Simulation summary

Calculations on Sr3Co(CN)3 (P63/m) with r²SCAN shifted to the HSE06 gap yield a long-wavelength index of refraction of 2.53, an electronic contribution to the dielectric constant of 6.38, a real refractive index (589 nm) of 3.11, a double refraction at long wavelengths of 0.528, a birefringence Δn at 589 nm of 0.962 and a direct absorption onset at α = 1 μm⁻¹ of 2.29 eV.

Calculations on C$_{14}$H$_{10}$CdN$_6$O$_6$ (#15) with r²SCAN+rVV10 shifted to the HSE06 gap yield a long-wavelength index of refraction of 1.82, an electronic contribution to the dielectric constant of 3.32, a real refractive index (589 nm) of 1.91, a double refraction at long wavelengths of 0.378, a birefringence Δn at 589 nm of 0.478 and an Abbe number (ν$_d$) of 11.